Simulation summary

Within v2-sregTM, As2In4NP in R3m (ε_[1-100] = +2%, uniaxial) is found to have a DOS within ~0.2 eV of EF of 0.083 states/eV per atom.
Within MS-PBEl, C2HfNbTa in Imm2 (biaxially strained by +1% in the (001) plane) is found to have a DOS within ~0.2 eV of EF of 0.308 states/eV per atom.
Cu3Hf2Rh in P4mm (under an applied pressure of 4 GPa) was studied in r2SCAN+rVV10, where its DOS within ~0.2 eV of EF equals 0.460 states/eV per atom.
Within HSE12s, Ni2Si2Yb in I4/mmm (biaxially strained by +1.5% in the (100) plane) is found to have a DOS within ~0.2 eV of EF of 0.460 states/eV per atom, a strain energy Es of 4.223 meV/atom and a half-trace of the in-plane stress tensor (compression negative) of 2.943 GPa.
AuCuLaMg in R3m (using the MgLaPtAu cell parameters) was studied in WC, where its DOS within ~0.2 eV of EF equals 0.652 states/eV per atom and its mean magnitude of the group velocity on the Fermi surface equals 4.956 10⁵ m/s.
Within PBEsol, CuSi2Ta in P4/nmm is found to have a DOS within ~0.2 eV of EF of 0.182 states/eV per atom, a G_VRH of 110.7 GPa, a Hill Young's modulus EH of 276.6 GPa, an elastic tensor component C11 of 312.4 GPa, an elastic tensor component C12 of 146.5 GPa and an elastic tensor component C13 of 119.0 GPa.
Within HSE06, Co2LiP2 in I4/mmm is found to have a DOS within ~0.2 eV of EF of 0.177 states/eV per atom, a G_VRH of 95.30 GPa, a Hill Young's modulus EH of 239.0 GPa, an elastic tensor component C11 of 304.1 GPa, an elastic tensor component C12 of 90.74 GPa and an elastic tensor component C13 of 85.65 GPa.
Within HSE06, Ge4PbSi3 in R3m (biaxially strained by -2.25% in the (0001) plane) is found to have a DOS within ~0.2 eV of EF of 0.118 states/eV per atom, a strain energy Es of 11.78 meV/atom and a half-trace of the in-plane stress tensor (compression negative) of -3.615 GPa.
Ba3Mg2Zn in P4/mmm was studied in LDA, where its DOS within ~0.2 eV of EF equals 0.862 states/eV per atom.
Cd4Se5Sn in I4/mmm was studied in HISS, where its DOS within ~0.2 eV of EF equals 0.074 states/eV per atom.
Within r2SCAN+D3(BJ), NbPtS2Se2 in P-3m1 is found to have a DOS within ~0.2 eV of EF of 0.419 states/eV per atom.
AuIr2Zn3 in Cmmm was studied in SCAN, where its DOS within ~0.2 eV of EF equals 0.180 states/eV per atom.
AlHf2 in P-62m (using the Ti2Al cell parameters) was studied in r2SCAN+rVV10, where its DOS within ~0.2 eV of EF equals 0.614 states/eV per atom.
MoNi5 in Cmmm was studied in HSE06, where its DOS within ~0.2 eV of EF equals 0.445 states/eV per atom.
Pd2Te in P63/mmc was studied in r2SCAN+SOC, where its DOS within ~0.2 eV of EF equals 0.587 states/eV per atom.
Ag5In in R32 was studied in PBEsol, where its DOS within ~0.2 eV of EF equals 0.272 states/eV per atom, its G_VRH equals 29.11 GPa, its Hill Young's modulus EH equals 80.26 GPa, its elastic tensor component C11 equals 156.2 GPa, its elastic tensor component C12 equals 104.1 GPa and its elastic tensor component C13 equals 74.84 GPa.
Within r2SCAN, P2Pt3 in P-4m2 (using the Rh3P2 cell parameters) is found to have a DOS within ~0.2 eV of EF of 0.508 states/eV per atom, a Drude plasma energy ħω_p averaged over directions of 4.252 eV, an intraband plasma frequency ωp (E ∥ ab) of 4.423 eV, a c-axis Drude plasma frequency of 3.888 eV, an orientation-averaged ρλ product of 14.52 10⁻¹⁶ Ω m² and a product of resistivity and electron mean free path in the ab plane of 13.98 10⁻¹⁶ Ω m².
BaPdSr3 in Pm-3m was studied in SCAN+rVV10, where its DOS within ~0.2 eV of EF equals 0.784 states/eV per atom.
Ir2VZn in P4/mmm (under an applied pressure of 8 GPa) was studied in LDA, where its DOS within ~0.2 eV of EF equals 0.712 states/eV per atom and its mean magnitude of the group velocity on the Fermi surface equals 5.263 10⁵ m/s.
Within r2SCAN, CGe3 in P63mc is found to have a DOS within ~0.2 eV of EF of 0.128 states/eV per atom.
Within PBEsol, CuLa3N3 in P4/mmm is found to have a DOS within ~0.2 eV of EF of 0.217 states/eV per atom, a G_VRH of 63.58 GPa, a Hill Young's modulus EH of 162.9 GPa, an elastic tensor component C11 of 202.4 GPa, an elastic tensor component C12 of 88.67 GPa and an elastic tensor component C13 of 63.26 GPa.
Ag3CdPt6 in Pm (biaxially strained by +2.25% in the (010) plane) was studied in HSE06, where its DOS within ~0.2 eV of EF equals 0.424 states/eV per atom and its half-trace of the in-plane stress tensor (compression negative) equals 6.912 GPa.
TiAg5 in P-62m (on the lattice of ScAg5) was studied in r2SCAN+SOC, where its DOS within ~0.2 eV of EF equals 0.818 states/eV per atom.
AgAl2CoLa in P4/mmm was studied in r2SCAN, where its DOS within ~0.2 eV of EF equals 0.572 states/eV per atom.